Compound; System; Method; Remark; Result
the hcp Ti(0001) / C11b MoSi2(110) junction; listed from the bottom up, matched at 7:3 surface cells, strained by up to 0.5%, each crystal's close-packed rows turned from the last one's by 19°; LAK + Landauer transport; "the same calculation in r2SCAN missed its lab check on sharp joins of pure metals; an idealized interface; may not be converged; sensitive to the cell, as the crystal has few channels"; "specific resistance 11.8 fΩ m²; mean electron reflection probability (incident from the lower Ti) 91.1 %; mean electron reflection probability (incident from the upper MoSi2) 44.5 %; Landauer conductance per area 0.05727 ×10¹⁵ S/m²"
Σ77 (8-23)[11-2] symmetric tilt grain boundary in fcc Ir; -; r2SCAN + Landauer transport; this method missed its lab check; "specific resistance 0.433 fΩ m²; mean electron reflection probability 46.9 %; Landauer conductance per area 1.082 ×10¹⁵ S/m²"